Relaxed structures from a DFT study of the reaction Ta-N + HCl → Ta-Cl + H-N of one molecule with one Ta-N bond in amorphous Ta3N5

They can include metastable forms, forms that only their symmetry keeps from distorting, and reference structures, such as a clean host or a free molecule. Many lattices were held, and may come from another functional. Learned potentials proposed many of the starting structures, and made any amorphous part.

A cell of the film after the reaction (1 Cl, 1 H, 70 N and 42 Ta atoms), relaxed in r2SCAN+rVV10:
114
Lattice="11.496 -0.0152 -0.0199 -0.0121 10.8739 -0.235 -0.017 -0.2345 10.8884" pbc="T T T"
N 0.509 0.831 0.027
N 4.555 7.541 0.042
Ta 2.291 1.848 0.26
N 1.002 3.462 0.43
N 4.485 1.371 0.631
Ta 2.609 7.894 0.6
Ta 10.235 3.88 0.779
Ta 10.21 0.512 0.912
Ta 6.63 1.096 0.909
N 8.338 4.597 0.871
N 9.322 9.466 1.097
N 6.98 7.287 1.188
Ta 1.828 4.951 1.482
N 0.873 8.379 1.547
N 3.453 9.392 1.745
Ta 5.287 8.404 1.825
N 6.011 10.202 1.792
N 2.243 0.898 1.955
N 8.414 1.198 2.006
Ta 4.153 0.47 2.306
N 0.21 5.512 2.263
Ta 7.151 5.551 2.268
N 2.801 6.626 2.27
Ta 1.356 10.064 2.352
H 3.494 3.359 2.503
N 10.528 3.261 2.64
N 11.012 0.011 2.665
N 5.887 1.667 2.845
N 2.768 3.948 2.943
N 5.424 4.762 2.871
Ta 0.807 7.274 3.249
Ta 9.629 9.607 3.16
N 7.821 3.76 3.53
N 5.189 7.379 3.498
N 10.463 7.913 3.55
Ta 9.152 2.348 3.593
N 7.728 9.114 3.637
Ta 3.829 5.798 3.784
N 7.884 6.401 3.829
Ta 6.771 0.103 3.931
N 1.559 9.165 4.035
Cl 0.783 1.772 4.12
Ta 5.973 3.218 4.09
N 3.589 1.149 4.249
Ta -0.004 4.421 4.165
N 1.71 5.944 4.535
N 5.413 9.861 4.603
N 8.691 0.522 4.68
N 10.36 5.725 4.723
Ta 6.548 8.091 4.773
Ta 2.789 2.792 5.012
N 4.315 4.058 5.112
Ta 8.369 5.096 5.225
N 9.944 3.156 5.316
N 10.6 9.683 5.258
N 6.079 1.475 5.406
Ta 10.216 7.608 5.612
N 3.903 6.494 5.792
Ta 4.386 0.355 5.913
N 1.156 3.892 5.865
Ta 1.079 9.718 5.928
N 6.865 3.834 5.958
N 6.703 6.262 5.971
Ta 9.088 10.576 6.203
N 0.479 7.644 6.417
Ta 11.393 2.348 6.532
N 8.63 8.589 6.543
N 0.836 0.698 6.643
Ta 1.834 5.821 6.565
N 3.121 9.703 6.558
N 3.142 1.996 6.673
Ta 5.258 4.965 6.702
N 9.214 6.103 6.847
N 6.075 8.676 6.818
Ta 6.691 2.259 7.246
Ta 4.224 7.807 7.213
Ta 7.553 7.151 7.509
N 10.027 0.999 7.621
N 7.536 0.324 7.654
N 5.101 0.834 7.923
N 2.948 4.596 7.904
N 2.535 7.282 8.003
N 0.663 9.645 8.012
N 5.43 3.551 8.143
N 0.385 5.685 8.074
N 8.204 2.962 8.33
N 5.206 6.36 8.275
Ta 3.815 2.308 8.419
N 0.448 2.67 8.43
Ta 6.237 9.933 8.41
Ta 2.748 9.87 8.627
Ta 0.713 7.77 8.681
Ta 9.948 5.798 8.787
Ta 0.127 0.596 8.907
N 4.51 9.244 8.944
N 7.915 5.753 9.115
N 7.2 8.232 9.219
N 2.482 0.853 9.271
Ta 8.537 1.198 9.314
Ta 1.125 4.196 9.382
N 10.258 7.597 9.366
N 9.91 10.467 9.539
Ta 3.883 5.226 9.606
Ta 7.354 3.968 10.002
N 1.848 8.707 10.014
N 3.16 3.36 10.085
N 7.387 10.51 10.12
N 10.787 4.774 10.182
Ta 8.896 8.96 10.174
Ta 6.316 6.751 10.293
N 6.942 2.103 10.373
N 5.678 4.815 10.535
N 2.181 5.791 10.57
N 9.773 2.047 10.703
